Computed values

## Ba3SnS4 (Pm-3m)
DFT-r2SCAN results
r2SCAN gap without the coupling: 1.12 eV